Calculated properties

Q: What does r²SCAN+rVV10 give for O<sub>2</sub>PtTl<sub>2</sub> [Ibam]?
A: The volume per atom is 19.5 Å³/atom.

Task: estimate the r²SCAN+rVV10 result for BrCsRb [P3m1].
Answer: net magnetization 0.00 μB per atom

Q: What does DFT-PBE give for ILa<sub>4</sub>Mn<sub>3</sub> [Im-3m]?
A: The net magnetization is 1.14 μB per atom.

Q: What does r²SCAN+rVV10 give for InLaTe<sub>2</sub> [R-3m]?
A: The net magnetization is 0.00 μB per atom.

Task: estimate the DFT (r2SCAN) result for BCaIrO<sub>5</sub> [C2/c].
Answer: net magnetization 0.00 μB per atom

Q: What does DFT (r2SCAN) give for Na2Mo3O9 [P4/mmm]?
A: The net magnetization is 0.00 μB per atom.

Task: estimate the DFT (r2SCAN) result for Ca<sub>2</sub>CoFeO<sub>5</sub> [Pmc2<sub>1</sub>].
Answer: maximum altermagnetic spin splitting 0.17 eV, average altermagnetic spin splitting 0.025 eV and energy by which the lowest altermagnetic ordering is favored over its best non-AM competitor 24.2 meV per magnetic atom

Task: estimate the HSE06+D3 result for Rb2GeBr5Cl [I4mm].
Answer: theoretical energy band gap 1.80 eV

Task: estimate the DFT (r2SCAN) result for ClCr<sub>2</sub>CuSe<sub>2</sub>Te [P4<sub>1</sub>].
Answer: volume per atom 21.5 Å³/atom

Task: estimate the r²SCAN+U result for FFeO [Ama2].
Answer: density ρ 4.54 g/cm^3
In the lab, FFeO (rutile, P42/mnm) shows a density of 4.53 g/cm³ (directly observed density).

Q: What does DFT (r2SCAN) give for L12 LuPd<sub>3</sub>?
A: The net magnetization is 0.00 μB per atom.

Q: What does r²SCANh give for Ba<sub>2</sub>O<sub>6</sub>PoTi [R-3]?
A: The theoretical energy band gap is 3.16 eV.